DFT results

We ran DD-r²SCANH on Sr2PbO4-type Cd₂SnO₄ ((100) biaxial strain, ε = +2.4%) and found that its computed minimum direct energy gap is 2.703 eV.

We ran HSE06 hybrid DFT on tetragonal La₃In₂ (I4/mmm, No. 139) and found that its wavenumber of the lowest-lying optical phonon at the Brillouin zone centre (negative if imaginary) is 24.90 cm^-1.

When hexagonal CaPt₂Zn₃ (P6/mmm, No. 191) is calculated with r2SCAN meta-GGA, the out-of-plane (c-axis) ρλ product is 7.295 10⁻¹⁶ Ω m².

When monoclinic Mn₆SSe₂Te₃ (Pm, No. 6) is calculated with MACE-MPA-0 (machine-learned potential) (remark: not the ground state), the V/N is 28.9 Å3/atom.